| Formula | Symmetry | Method | Result |
|---|---|---|---|
| Br4CrFr2 | I4/mmm, no. 139 | DFT-HSE06 | sizes of the largest moments within atomic spheres (Cr) 3.60 μB |
| Ba2F7Zn | C2/c, no. 15 | DFT-HSE06 | sizes of the largest moments within atomic spheres (Zn) 0.20 μB; sizes of the largest moments within atomic spheres (F) 0.15 μB |
| Hg2IrF6 | P42/mnm | DFT-HSE06 | sizes of the largest moments within atomic spheres (Ir) 0.53 μB |
| Cl12Rb4RhS | P4/mmm, no. 123 | DFT-HSE06 | sizes of the largest moments within atomic spheres (Rh) 0.69 μB |
| CoThF6 | R-3 | DFT-HSE06 | sizes of the largest moments within atomic spheres (Co) 2.66 μB |
| Ti3SeBr4Cl3 | P3 | DFT-HSE06 | sizes of the largest moments within atomic spheres (Ti) 0.82 μB |
| TlNiAlF6 | P312 | DFT-HSE06 | sizes of the largest moments within atomic spheres (Ni) 1.76 μB |
| Li2RuO3 | C2/c | DFT-HSE06 | sizes of the largest moments within atomic spheres (Ru) 0.62 μB |
| LiMnPaO5 | C2/c | DFT-HSE06 | sizes of the largest moments within atomic spheres (Mn) 2.61 μB |
| Co2O12S3 | Pbcn, no. 60 | DFT-HSE06 | sizes of the largest moments within atomic spheres (Co) 3.14 μB; sizes of the largest moments within atomic spheres (O) 0.10 μB |
| KSrUBr6 | P-31c | DFT-HSE06 | sizes of the largest moments within atomic spheres (U) 2.79 μB |
| Ba4Y2Cu5PdO14 | Fmmm | DFT-HSE06 | sizes of the largest moments within atomic spheres (Cu) 0.68 μB; sizes of the largest moments within atomic spheres (Pd) 0.33 μB; sizes of the largest moments within atomic spheres (O) 0.15 μB |
| K2FeAlB2P4O16(OH)2 | P1 | DFT-HSE06 | sizes of the largest moments within atomic spheres (Fe) 4.08 μB |
| Cl6SnV | P-31c, no. 163 | DFT-HSE06 | sizes of the largest moments within atomic spheres (V) 2.42 μB |
| La3Cr2CmV2O12 | Pmm2, no. 25 | DFT-HSE06 | sizes of the largest moments within atomic spheres (Cm) 6.56 μB; sizes of the largest moments within atomic spheres (Cr) 2.38 μB; sizes of the largest moments within atomic spheres (V) 1.46 μB |
| O8V4Yb | P2_1/c, no. 14 | DFT-HSE06 | sizes of the largest moments within atomic spheres (V) 1.52 μB; sizes of the largest moments within atomic spheres (Yb) 0.98 μB |